An O atom (bonded to 4 In; to 3 In without the defect; 3.79 Å from the defect) at interstitial H (charge -1; as a hydroxyl; nearest metals In at 2.6 Å, In at 2.7 Å, In at 2.8 Å, In at 2.9 Å and In at 2.9 Å) in amorphous-phase In2O3 was studied in r²SCAN (remark: not checked against measurements; a learned potential made the glass; it may ionize in a larger cell; metals trap two of the electrons, and in HSE06 such forms are almost never as stable as charge +1; includes a lasting rearrangement of the glass; without the cell's charged background, about 0.2 eV higher per unit of positive charge; with the core hole its sign may differ), where its initial-state chemical shift of the O 1s binding energy from its mean in the defect-free film equals -0.14 eV and its initial-state ΔBE(O 1s) vs. the same atom without the defect equals 0.17 eV. Within HSE06-D3(BJ)//r²SCAN+rVV10, the etch step *ZrF5 + HF(g) → *ZrF5-F + H (on 1 O) (HF splitting its H-F bond) on fluorinated monoclinic ZrO2(-111), with 18.0 F per nm² (1.33 nm² cell) (remark: a surface atom is also pulled from its site; the surface is metastable, as it has a lower form) is found to have a calculated electronic band gap of the product-adsorbed thin slab, with surface states included of 5.70 eV. a slab model of the orthorhombic Pca21 HfO2 (101) surface (free-standing, 8 cation layers) (polar axis c, with 1 NH3 taken up on each face per 36 Å² cell) was studied in r²SCAN+rVV10 (remark: not checked against measurements), where its E_rel of the parent crystal (reference: bulk monoclinic P21/c) equals 44.8 meV per cation. Within HSE, N on O's site in amorphous InGaZnO4 (at an O site originally bonded to Ga at 1.83 Å, Zn at 1.93 Å, Zn at 1.96 Å, Fermi level at the conduction band minimum, against ½N2 and ½O2) (remark: a learned potential made the glass; not checked against measurements, and a related check on crystals missed; one site in one model) is found to have an E_f (q = -1) of 3.69 eV.